{"formula": "Nb2W6Mo3", "sg": "C2/m", "xc": "r2SCAN meta-GGA", "bulk modulus [GPa]": 277}
{"formula": "Ti2RhN", "sg": "R-3m", "xc": "r2SCAN meta-GGA", "bulk modulus [GPa]": 226}
{"formula": "Hf3Fe8Sn", "sg": "R3m", "xc": "r2SCAN meta-GGA", "bulk modulus [GPa]": 157}
{"formula": "SrZnO2", "sg": "P3121", "xc": "r2SCAN meta-GGA", "bulk modulus [GPa]": 102}
{"formula": "Ti3Pt2In3", "sg": "P-62m", "xc": "r2SCAN meta-GGA", "bulk modulus [GPa]": 134}
{"formula": "ordered Bi2Se1.5S1.5", "sg": "Pmc21", "xc": "r2SCAN+rVV10", "bulk modulus [GPa]": 36}
{"formula": "Sr2ScRhO5", "sg": "Cmc21", "xc": "r2SCAN meta-GGA", "bulk modulus [GPa]": 98}
{"formula": "Sr3Y3MgS8", "sg": "R-3m", "xc": "r2SCAN+rVV10", "bulk modulus [GPa]": 67}
{"formula": "NaMn(CN)3", "sg": "R-3", "xc": "r2SCAN meta-GGA", "bulk modulus [GPa]": 35}
{"formula": "BiFeO4", "sg": "I41md", "xc": "r2SCAN+U", "bulk modulus [GPa]": 169}
{"formula": "TiNbPdCu", "sg": "P4mm", "xc": "r2SCAN meta-GGA", "bulk modulus [GPa]": 175}
{"formula": "Pt3Cu2Au", "sg": "P-3m1", "xc": "r2SCAN meta-GGA", "bulk modulus [GPa]": 213}
{"formula": "Ag6MgF8", "sg": "R-3", "xc": "r2SCAN meta-GGA", "bulk modulus [GPa]": 78}
{"formula": "BiSn2Te3", "sg": "Immm", "xc": "r2SCAN+rVV10", "bulk modulus [GPa]": 48}
{"formula": "La2MgRh4Ge3", "sg": "P-4m2", "xc": "r2SCAN meta-GGA", "bulk modulus [GPa]": 127}
{"formula": "V2Al", "sg": "I4/mmm", "xc": "r2SCAN meta-GGA", "bulk modulus [GPa]": 126}
{"formula": "La8GeP3Te4", "sg": "R-3m", "xc": "r2SCAN+rVV10", "bulk modulus [GPa]": 66}
{"formula": "Ti2Pt3Cu3", "sg": "R32", "xc": "r2SCAN meta-GGA", "bulk modulus [GPa]": 181}
{"formula": "ScZrCo2Al", "sg": "Imm2", "xc": "r2SCAN meta-GGA", "bulk modulus [GPa]": 128}
{"formula": "Zr2Te", "sg": "Pnma", "xc": "r2SCAN meta-GGA", "bulk modulus [GPa]": 111}
{"formula": "ordered Rb1.5Na0.5BeH4", "sg": "P-3m1", "xc": "r2SCAN meta-GGA", "bulk modulus [GPa]": 21}
{"formula": "MgTi2CoIr2Al2", "sg": "P-4m2", "xc": "r2SCAN meta-GGA", "bulk modulus [GPa]": 177}
{"formula": "LaY2Se4", "sg": "Cmcm", "xc": "r2SCAN+rVV10", "bulk modulus [GPa]": 68}
{"formula": "Mg2PtSi2", "sg": "C2/m", "xc": "r2SCAN meta-GGA", "bulk modulus [GPa]": 104}